Computed values

According to PBEsol, CoVSe3 (space group P21/m) has a volume per atom of 17 Å^3/atom.

According to PBEsol, monoclinic CaMgPN3 (space group Cm) (1/1 superlattice) has a volume per atom of 12 Å^3/atom.